First-principles data

Q: What does Boltzmann equation in PET-MAD, on a structure that the potential relaxed and DFT didn't give for tantalum oxynitride in I4_1md, No. 109 (temperature: 300)?
A: The Tr(κ_L)/3 at 300 K (BTE, ML interatomic potential) is 7.97 W/m-K, the MLIP-BTE lattice thermal conductivity κ_L in the best-conducting direction at 300 K is 10.42 W/m-K, the LTC in the most thermally resistive direction at 300 K from the phonon Boltzmann equation with MLIP force constants is 3.05 W/m-K, the max/min LTC anisotropy at 300 K (MLIP-BTE) is 3.41, the average isotopically pure lattice thermal conductivity at 300 K (BTE, machine-learning potential) is 7.97 W/m-K and the MLIP-predicted mean relative line width of the phonon modes at 300 K from the Peierls-Boltzmann equation is 3.57 %.

Q: What does Boltzmann equation in PET-MAD, on a structure that the potential relaxed and DFT didn't give for Pt2TiO6 in P42/mnm (temperature: 300)?
A: The Tr(κ_L)/3 at 300 K (BTE, ML interatomic potential) is 29.94 W/m-K, the MLIP-BTE lattice thermal conductivity κ_L in the best-conducting direction at 300 K is 34.08 W/m-K, the LTC in the most thermally resistive direction at 300 K from the phonon Boltzmann equation with MLIP force constants is 27.87 W/m-K, the max/min LTC anisotropy at 300 K (MLIP-BTE) is 1.22, the average isotopically pure lattice thermal conductivity at 300 K (BTE, machine-learning potential) is 30.22 W/m-K and the MLIP-predicted mean relative line width of the phonon modes at 300 K from the Peierls-Boltzmann equation is 0.76 %.

Q: What does Boltzmann equation in PET-MAD, on a structure that the potential relaxed and DFT didn't give for La2YMg6Nb3N12 in C2, No. 5 (temperature: 300)?
A: The Tr(κ_L)/3 at 300 K (BTE, ML interatomic potential) is 2.22 W/m-K, the average isotopically pure lattice thermal conductivity at 300 K (BTE, machine-learning potential) is 2.23 W/m-K, the MLIP-predicted mean relative line width of the phonon modes at 300 K from the Peierls-Boltzmann equation is 2.56 %, the coherence fraction κ_C/κ_L at 300 K (MLIP, BTE) is 21.75 %, the τ_4ph⁻¹/τ_tot⁻¹ for heat-carrying phonons at T = 300 K (machine-learned potential, Boltzmann equation) is 3.2 % and the MLIP-BTE mean free path Λ_50 at 50% thermal conductivity accumulation at 300 K is 26.0 nm.

Q: What does Boltzmann equation in PET-OMat, on a structure that the potential relaxed and DFT didn't give for NiCr2O7 in P21 (temperature: 300) (remark: without scattering by spins)?
A: The Tr(κ_L)/3 at 300 K (BTE, ML interatomic potential) is 1.16 W/m-K, the MLIP-BTE lattice thermal conductivity κ_L in the best-conducting direction at 300 K is 1.48 W/m-K, the LTC in the most thermally resistive direction at 300 K from the phonon Boltzmann equation with MLIP force constants is 0.98 W/m-K, the max/min LTC anisotropy at 300 K (MLIP-BTE) is 1.50, the average isotopically pure lattice thermal conductivity at 300 K (BTE, machine-learning potential) is 1.16 W/m-K and the κ_L along a at 300 K (MLIP, BTE) is 1.35 W/m-K.

Task: estimate the Boltzmann equation in PET-OMat, on a structure that the potential relaxed and DFT didn't result for copper(II) tungstate in P-1, No. 2 (temperature: 300).
Answer: Tr(κ_L)/3 at 300 K (BTE, ML interatomic potential) 6.56 W/m-K, MLIP-BTE lattice thermal conductivity κ_L in the best-conducting direction at 300 K 9.99 W/m-K, LTC in the most thermally resistive direction at 300 K from the phonon Boltzmann equation with MLIP force constants 2.70 W/m-K, max/min LTC anisotropy at 300 K (MLIP-BTE) 3.69, average isotopically pure lattice thermal conductivity at 300 K (BTE, machine-learning potential) 6.60 W/m-K and MLIP-predicted mean relative line width of the phonon modes at 300 K from the Peierls-Boltzmann equation 1.62 %

Task: estimate the Boltzmann equation in PET-MAD, on a structure that the potential relaxed and DFT didn't result for Pd2Pt2TeSe2S in P-1, No. 2 (temperature: 300).
Answer: Tr(κ_L)/3 at 300 K (BTE, ML interatomic potential) 6.04 W/m-K, MLIP-BTE lattice thermal conductivity κ_L in the best-conducting direction at 300 K 6.51 W/m-K, LTC in the most thermally resistive direction at 300 K from the phonon Boltzmann equation with MLIP force constants 5.44 W/m-K, max/min LTC anisotropy at 300 K (MLIP-BTE) 1.20, average isotopically pure lattice thermal conductivity at 300 K (BTE, machine-learning potential) 6.13 W/m-K and MLIP-predicted mean relative line width of the phonon modes at 300 K from the Peierls-Boltzmann equation 0.55 %

Q: What does Boltzmann equation in PET-MAD, on a structure that the potential relaxed and DFT didn't give for zinc cobaltite in Fd-3m, No. 227 (temperature: 300)?
A: The Tr(κ_L)/3 at 300 K (BTE, ML interatomic potential) is 54.65 W/m-K, the MLIP-BTE lattice thermal conductivity κ_L in the best-conducting direction at 300 K is 54.65 W/m-K, the LTC in the most thermally resistive direction at 300 K from the phonon Boltzmann equation with MLIP force constants is 54.65 W/m-K, the max/min LTC anisotropy at 300 K (MLIP-BTE) is 1.00, the average isotopically pure lattice thermal conductivity at 300 K (BTE, machine-learning potential) is 57.29 W/m-K and the MLIP-predicted mean relative line width of the phonon modes at 300 K from the Peierls-Boltzmann equation is 0.34 %.

Task: estimate the Boltzmann equation in PET-MAD, on a structure that the potential relaxed and DFT didn't result for Lu5Y5Ni4Pt4Au2Sn2Sb8 in I-4, No. 82 (temperature: 300).
Answer: Tr(κ_L)/3 at 300 K (BTE, ML interatomic potential) 1.89 W/m-K, MLIP-BTE lattice thermal conductivity κ_L in the best-conducting direction at 300 K 2.05 W/m-K, LTC in the most thermally resistive direction at 300 K from the phonon Boltzmann equation with MLIP force constants 1.82 W/m-K, max/min LTC anisotropy at 300 K (MLIP-BTE) 1.13, average isotopically pure lattice thermal conductivity at 300 K (BTE, machine-learning potential) 1.90 W/m-K and MLIP-predicted mean relative line width of the phonon modes at 300 K from the Peierls-Boltzmann equation 1.10 %

Task: estimate the Boltzmann equation in PET-MAD, on a structure that the potential relaxed and DFT didn't result for lanthanum(III) oxide in P-3m1, No. 164 (temperature: 300).
Answer: Tr(κ_L)/3 at 300 K (BTE, ML interatomic potential) 3.29 W/m-K, MLIP-BTE lattice thermal conductivity κ_L in the best-conducting direction at 300 K 3.47 W/m-K, LTC in the most thermally resistive direction at 300 K from the phonon Boltzmann equation with MLIP force constants 2.95 W/m-K, max/min LTC anisotropy at 300 K (MLIP-BTE) 1.18, average isotopically pure lattice thermal conductivity at 300 K (BTE, machine-learning potential) 3.30 W/m-K and MLIP-predicted mean relative line width of the phonon modes at 300 K from the Peierls-Boltzmann equation 4.46 %

Task: estimate the Boltzmann equation in PET-MAD, on a structure that the potential relaxed and DFT didn't result for CsK2GaOS2 in P2_1/c, No. 14 (temperature: 300).
Answer: Tr(κ_L)/3 at 300 K (BTE, ML interatomic potential) 0.44 W/m-K, MLIP-BTE lattice thermal conductivity κ_L in the best-conducting direction at 300 K 0.51 W/m-K, LTC in the most thermally resistive direction at 300 K from the phonon Boltzmann equation with MLIP force constants 0.37 W/m-K, max/min LTC anisotropy at 300 K (MLIP-BTE) 1.38, average isotopically pure lattice thermal conductivity at 300 K (BTE, machine-learning potential) 0.44 W/m-K and MLIP-predicted mean relative line width of the phonon modes at 300 K from the Peierls-Boltzmann equation 6.57 %

Q: What does Boltzmann equation in PET-MAD, on a structure that the potential relaxed and DFT didn't give for MgZn2O3 in Cmc2_1, No. 36 (temperature: 300)?
A: The Tr(κ_L)/3 at 300 K (BTE, ML interatomic potential) is 26.31 W/m-K, the MLIP-BTE lattice thermal conductivity κ_L in the best-conducting direction at 300 K is 30.45 W/m-K, the LTC in the most thermally resistive direction at 300 K from the phonon Boltzmann equation with MLIP force constants is 23.12 W/m-K, the max/min LTC anisotropy at 300 K (MLIP-BTE) is 1.32, the average isotopically pure lattice thermal conductivity at 300 K (BTE, machine-learning potential) is 28.19 W/m-K and the MLIP-predicted mean relative line width of the phonon modes at 300 K from the Peierls-Boltzmann equation is 0.94 %.

Q: What does Boltzmann equation in PET-MAD, on a structure that the potential relaxed and DFT didn't give for copper gallium selenide in P-4m2, No. 115 (temperature: 300)?
A: The Tr(κ_L)/3 at 300 K (BTE, ML interatomic potential) is 7.26 W/m-K, the MLIP-BTE lattice thermal conductivity κ_L in the best-conducting direction at 300 K is 7.61 W/m-K, the LTC in the most thermally resistive direction at 300 K from the phonon Boltzmann equation with MLIP force constants is 6.56 W/m-K, the max/min LTC anisotropy at 300 K (MLIP-BTE) is 1.16, the average isotopically pure lattice thermal conductivity at 300 K (BTE, machine-learning potential) is 7.34 W/m-K and the MLIP-predicted mean relative line width of the phonon modes at 300 K from the Peierls-Boltzmann equation is 2.38 %.